First-principles data

Mg2GeO4 [Fddd, #70], (0 0 1) surface plane, t_film = 8.1 Å
functional: r2SCAN meta-GGA
calculated smallest direct gap: 3.561 eV
experimental value: Mg2GeO4 (spinel, Fd-3m): optical gap 5.1 eV (film, spectroscopic ellipsometry)

InSb2Se [P-1, #2], (0 1 0) surface plane, t_film = 13.9 Å
functional: sX-LDA
calculated smallest direct gap: 1.037 eV

Tl2GeF6 [Fm-3m], (110) surface, 12.0 Å film
functional: HSEsol
calculated smallest direct gap: 5.985 eV

Zn2CdSTe2 [I-4m2, #119], (1 0 0) surface plane, t_film = 6.3 Å
functional: r2SCAN meta-GGA
calculated smallest direct gap: 1.457 eV

wolframite-type TaGaO4, (0 1 0) surface plane, t_film = 16.7 Å
functional: HSE06 hybrid DFT
calculated smallest direct gap: 4.964 eV

AlGaSrS4 [P4/nbm, #125], (1 0 1) surface plane, t_film = 9.2 Å
functional: HSE06 hybrid DFT
calculated smallest direct gap: 3.576 eV

AgSeO3 [P-1, #2], two-dimensional structure, 1L
functional: r2SCAN+D3(BJ)
calculated smallest direct gap: 0.879 eV

ordered In0.6Al0.4P0.2Sb0.8 [Cm, #8], (0 1 0) surface plane, t_film = 8.8 Å
functional: DFT-LDA
calculated smallest direct gap: 0.982 eV